Compound	System	Method	Remark	Result
the aqueous cleavage of the Si-C bond of Si(OH)3-C≡CH (a cluster model of a low-k film, as made or after a plasma) by HF2⁻	3 further explicit waters, etchant at 1 mol/L, an alternative to the lowest path found, associative path	r2SCAN-D4/SMD//B3LYP-D4	this method missed its lab check	ΔG‡ at 25 °C (maximum rise in G from the reactants or any prior minimum) 57.2 kJ/mol
the aqueous cleavage of the Si-O bond of Si(NHSiH3)(OSiH3)(OH)-OSiH3 (a cluster model of silicon oxynitride) by OH⁻	3 further explicit waters, etchant at 1 mol/L, associative path	ωB97M-V/SMD//B3LYP-D4	this method missed its lab check	ΔG‡ at 25 °C (maximum rise in G from the reactants or any prior minimum) 45.3 kJ/mol; log₁₀(k_TST/s⁻¹) per bond (25 °C, [etchant] = 1 M) 4.9; common logarithm of the per-bond second-order rate constant k2 in L mol⁻¹ s⁻¹ (Eyring theory, 25 °C, infinite dilution) 6.6
the aqueous cleavage of the Si-N bond of Si(OH)3-NHSiH3 (a cluster model of silicon nitride) by HF with acetic acid	3 further explicit waters, etchant at 1 mol/L, its parts already together, associative path	LC-ωPBE-D3(BJ)/SMD//B3LYP-D4	this method missed its lab check; ωB97M-V's Si-N barriers are far below those from measured etch rates	ΔG‡ at 25 °C (maximum rise in G from the reactants or any prior minimum) 36.3 kJ/mol; log10 of the pseudo-first-order Eyring rate constant per bond in s⁻¹ at 25 °C and 1 mol/L preassociated etchant 6.4
the aqueous cleavage of the Ge-O bond of Ge(OH)3-OGe(OH)3 (a cluster model of GeO2) by NH2OH (by its O)	3 further explicit waters, etchant at 1 mol/L, associative path	r2SCAN-D4/SMD//B3LYP-D4	this method missed its lab check	ΔG‡ at 25 °C (maximum rise in G from the reactants or any prior minimum) 47.3 kJ/mol; log₁₀(k_TST/s⁻¹) per bond (25 °C, [etchant] = 1 M) 4.5
aqueous cleavage of the B-O bond of B(OH)2-OSi(OH)3 (a cluster model of borosilicate glass) by HF2⁻ with NH4⁺	3 additional explicit water molecules, 1 M preassociated etchant, associative pathway	r2SCAN-D4/SMD//B3LYP-D4	this method missed its lab check	ΔG‡ at 25 °C (maximum rise in G from the reactants or any prior minimum) 31.0 kJ/mol; log10 of the pseudo-first-order Eyring rate constant per bond in s⁻¹ at 25 °C and 1 mol/L preassociated etchant 7.4
aqueous oxidation of the Si-Si bond of Si(AsH2)(SiH3)(OH)-SiH3 (a cluster model of silicon with arsenic) by H2O2	with 3 extra water molecules treated explicitly, 1 mol L⁻¹ etchant, oxidation via a multistep mechanism	ωB97M-V/C-PCM//B3LYP-D4	this method missed its lab check	ΔG‡ at 25 °C (maximum rise in G from the reactants or any prior minimum) 110.6 kJ/mol; log₁₀(k_TST/s⁻¹) per bond (25 °C, [etchant] = 1 M) -6.6
acid hydrolysis of the Si–O bond in the SiO2 cluster model Si(OH)2F-OSiH3 by aqueous H3O⁺	associative pathway, 4 additional explicit waters, etchant concentration 1 mol/L	r2SCAN-D4/SMD//B3LYP-D4	this method missed its lab check; probably too high, as the hydronium must stay beside the bond	ΔG‡ at 25 °C (maximum rise in G from the reactants or any prior minimum) 63.4 kJ/mol; log₁₀(k_TST/s⁻¹) per bond (25 °C, [etchant] = 1 M) 1.7
hydrolytic Si–N scission by the acid H3O⁺(aq) in a SiF3-N(SiH3)2 cluster representing silicon nitride	associative pathway, 3 additional explicit waters, etchant concentration 1 mol/L	DLPNO-CCSD(T)/CBS//B3LYP-D4 plus ωB97M-V/SMD solvation	this method missed its lab check; ωB97M-V's Si-N barriers are far below those from measured etch rates	ΔG‡ at 25 °C (maximum rise in G from the reactants or any prior minimum) 84.6 kJ/mol; log₁₀(k_TST/s⁻¹) per bond (25 °C, [etchant] = 1 M) -2.0